DFT results

compound	case	method	remark	substrate broken-bond count (final state)
rearranged form of amorphous Al2O3 with F	one impact of a neutral 25 eV Ar atom, incident along the normal, aimed at a point 0.1 Å from the middle of the widest gap between the top atoms, on a line that passes 0.39 Å from Al 1.4 Å below the top and 1.55 Å from O 0.9 Å below the top, slab at 0 K	r2SCAN molecular dynamics	not checked against measurements; one trajectory, not a mean; a learned potential made the glass	0.00
bare Cu(100)	one impact of a neutral 25 eV Ar atom, incident along the normal, on a line that passes 0.95 Å from Cu at the top and 1.75 Å from Cu at the top, slab at 0 K	RPBE molecular dynamics	not checked against measurements; one trajectory, not a mean	0.00